elementary step Si2H6* → SiH3SiH2* + H* on the Pt-precovered (17.7 per nm²) Si-terminated PtSi(011) surface, axes b < a < c, 1.58 nm² cell | optB88-vdW//rev-vdW-DF2 (remark: the same calculation in rev-vdW-DF2 missed its lab check on clean surfaces' barriers; a pose with a barely broken bond is lower; an adsorbed state may be short-lived; no saddle, as the path falls straight to the products; a reactant or product has no intact minimum) | maximum energy along the proposed path relative to the separately adsorbed products: 1.45 eV
the reaction BH3* → BH2* + H* on Ir(211) precovered with 1.6 hfac per nm², 1.82 nm² cell, hfac: hexafluoroacetylacetonate | optB88-vdW//rev-vdW-DF2 (remark: the same calculation in rev-vdW-DF2 missed its lab check on clean surfaces' barriers; an adsorbed state may be short-lived; no saddle, as the path falls straight to the products; a reactant or product has no intact minimum; further bonds break past the saddle) | maximum energy along the proposed path relative to the separately adsorbed products: 0.23 eV
H2(ads) → 2 H(ads) on the Rh(211) surface with a preadsorbed MeCp coverage of 2.2 nm⁻², 1.78 nm² cell | r2SCAN+rVV10//rev-vdW-DF2 (remark: the same calculation in rev-vdW-DF2 missed its lab check on clean surfaces' barriers; no saddle, as the path falls straight to the products; the slab's lower magnetic state isn't used) | maximum energy along the proposed path relative to the separately adsorbed products: 0.69 eV
Si2H6* → 2 SiH3* on Si-precovered Mo(321) (5.4 Si/nm²), 1.11 nm² cell | r2SCAN+rVV10//rev-vdW-DF2 (remark: the same calculation in rev-vdW-DF2 missed its lab check on clean surfaces' barriers; an adsorbed state may be short-lived; the barrier may be far too high, as the top wasn't joined to the reactant; no saddle, as the path falls straight to the products; further bonds break past the saddle) | maximum energy along the proposed path relative to the separately adsorbed products: 1.92 eV